| crystal | space group | system | theory | result |
|---|---|---|---|---|
| rhombohedral Ga₅P₄Sb | R3m | at 4.5 GPa | SG4 | lowest q = 0 optical phonon frequency ν_opt (minus sign if imaginary) 33.89 cm^-1 |
| monoclinic CaY₄Se₇ | Cm | - | PET-OMat-S (machine-learned potential) | lowest q = 0 optical phonon frequency ν_opt (minus sign if imaginary) 37.89 cm^-1 |
| Ga2Al2BSb5 | R3m | - | PET-OMAD-S (machine-learned potential) | lowest q = 0 optical phonon frequency ν_opt (minus sign if imaginary) 32.67 cm^-1 |
| tetragonal Pt₂AuAl | P4/mmm | on the lattice of Pt2CuAl | optPBE-vdW | lowest q = 0 optical phonon frequency ν_opt (minus sign if imaginary) 87.88 cm^-1 |
| CsNbOBrCl3 | P1 | on the lattice of CsVOBrCl3 | PBEsol | lowest q = 0 optical phonon frequency ν_opt (minus sign if imaginary) 43.94 cm^-1 |
| rhombohedral Sb₆GaP₃As₄ | R3m | on the lattice of In6GaP3As4 | r2SCAN | lowest q = 0 optical phonon frequency ν_opt (minus sign if imaginary) -42.17 cm^-1 |
| trigonal Ti₂SSeTe₂ | P3m1 | -2.4% biaxial strain in the (0001) plane | rVV10 | lowest q = 0 optical phonon frequency ν_opt (minus sign if imaginary) 22.77 cm^-1 |
| monoclinic iron thiochromite (FeCr₂S₄) | C2/m | - | PET-OMat-S (machine-learned potential) | lowest q = 0 optical phonon frequency ν_opt (minus sign if imaginary) 115.5 cm^-1 |
| V2CN | Amm2 | - | PBEsol | lowest q = 0 optical phonon frequency ν_opt (minus sign if imaginary) 174.0 cm^-1; electron-phonon coupling strength λ 0.517; electron mean free path (EMFP) at room temperature 3.846 nm |
| trigonal HfAs₂O₆F₂ | P3̄m1 | on the lattice of HfP2O6F2 | r²SCAN+D3(BJ) | lowest q = 0 optical phonon frequency ν_opt (minus sign if imaginary) -110.8 cm^-1 |
| CsKCdO2 | C2/m | - | HSE06 | lowest q = 0 optical phonon frequency ν_opt (minus sign if imaginary) 35.70 cm^-1 |
| TaNi6Si4 | P-6m2 | - | PET-OMat-S (machine-learned potential) | lowest q = 0 optical phonon frequency ν_opt (minus sign if imaginary) 105.2 cm^-1 |